Calculated properties

Ge2BiSb3Te8 (Pm, No. 6)
functional: DFT-LDA
theoretical smallest direct gap: 0.309 eV

Sn2Ge2S5Se3, free-standing 2D crystal
functional: PET-OMat-S+D3(BJ) (machine-learned potential)
energy of mixing from Sn4S5Se3 and Ge4S5Se3 as such sheets: 19.06 meV/atom

In2GaAs3 (P3m1, No. 156), neutral missing gallium atom (V(Ga)), 24-atom cell, μ_i = μ_i(pure element)
functional: PET-OMat-S (machine-learned potential)
formation energy: 2.93 eV

AlB2P3 (11-20) (P3m1, No. 156), 3.4 Å thick film
functional: DFT (PBE)
theoretical band gap: 1.53 eV